Q: What does r2SCAN give for Zn3PdLa2Ge4 (P-4m2)?
A: The ρ × λ (worst axis) is 52.9 ×10⁻¹⁶ Ω m².